Simulation summary

optB86b-vdW gives C42H24N16Te2 (P-1) (remark: doubtful: it includes the strain energy of another functional's geometry) a heat of formation of 0.18 eV/atom.